r2SCAN predicts that intermetallic Hf₄RhGa [I422] has an occupation n_4p per Ga atom of 2.6 and an E_F-referenced center of mass of the occupied Ga 4p partial DOS of -2.76 eV.
r2SCAN predicts that the barium cerium zirconium oxide Ba₄CeZr₃O₁₂ [Im-3m] has an occupation n_4d per Zr atom of 1.8, a mean energy of the filled zirconium 4d states measured from the valence band edge of -2.57 eV, an occupation n_2p per O atom of 5.0 and a mean energy of the filled oxygen 2p states measured from the valence band edge of -1.57 eV.